r²SCAN+rVV10 run on KLi₂Bi in Fm-3m, #225 finished: mass per unit volume = 4.48 g/cm³, E_compound − E_competing phases = 46 meV per atom, cohesive energy E_c = 2.23 eV atom⁻¹
DFT-r2SCAN run on RuSi₄P₄ in P1, #1 finished: mass per unit volume = 3.55 g/cm³, E_compound − E_competing phases = 170 meV per atom, cohesive energy E_c = 4.52 eV atom⁻¹
DFT-PBE run on In₂ZrCl₆ in Fm-3m, #225 finished: mass per unit volume = 3.29 g/cm³, E_compound − E_competing phases = 11 meV per atom, cohesive energy E_c = 3.61 eV atom⁻¹
DFT-r2SCAN run on CaRhF₇ in Imma, #74 finished: mass per unit volume = 2.94 g/cm³, cohesive energy E_c = 3.94 eV atom⁻¹
DFT-PBE run on LiBePO₄ in I-4, #82 finished: mass per unit volume = 2.57 g/cm³, E_compound − E_competing phases = -20 meV per atom, cohesive energy E_c = 5.51 eV atom⁻¹
DFT-r2SCAN run on Sr₄FeOSe₄ in R-3m, #166 finished: mass per unit volume = 4.63 g/cm³, E_compound − E_competing phases = 97 meV per atom, cohesive energy E_c = 4.57 eV atom⁻¹
r²SCAN+U run on KMn₄NCl₆ in P-42₁m, #113 finished: mass per unit volume = 2.68 g/cm³
DFT-r2SCAN run on SrCdSn in P-62m, #189 finished: mass per unit volume = 6.04 g/cm³, E_compound − E_competing phases = 34 meV per atom, cohesive energy E_c = 2.64 eV atom⁻¹, N(E_F) = 0.13 per eV per atom
DFT-r2SCAN run on half-Heusler LiInSn finished: mass per unit volume = 5.26 g/cm³, E_compound − E_competing phases = -43 meV per atom, cohesive energy E_c = 2.71 eV atom⁻¹
DFT-r2SCAN run on CoO₂ in P4₂/mnm, #136 finished: mass per unit volume = 5.91 g/cm³, E_compound − E_competing phases = -7 meV per atom, cohesive energy E_c = 4.59 eV atom⁻¹, N(E_F) = 0.18 per eV per atom
DFT-PBEsol run on BaCaMn₂O₆ in C222₁, #20 finished: mass per unit volume = 5.50 g/cm³
r²SCAN+U+rVV10 run on MnCr₂O₈ in P-3, #147 finished: mass per unit volume = 3.36 g/cm³, E_compound − E_competing phases = 99 meV per atom
DFT-r2SCAN run on CaCuBi in P6₃mc, #186 finished: mass per unit volume = 6.99 g/cm³, E_compound − E_competing phases = 51 meV per atom, cohesive energy E_c = 3.33 eV atom⁻¹, N(E_F) = 0.02 per eV per atom
r²SCAN+U run on YBi₃Fe₄O₁₂ in Pm, #6 finished: mass per unit volume = 6.80 g/cm³, E_compound − E_competing phases = 38 meV per atom
DFT-r2SCAN run on Y₁₃Co₆ in Im-3, #204 finished: mass per unit volume = 5.18 g/cm³, E_compound − E_competing phases = 75 meV per atom, cohesive energy E_c = 4.31 eV atom⁻¹, N(E_F) = 0.85 per eV per atom
DFT-r2SCAN run on Sc₄Fe₂Si₃B in Cm, #8 finished: mass per unit volume = 4.12 g/cm³, cohesive energy E_c = 5.16 eV atom⁻¹, N(E_F) = 0.30 per eV per atom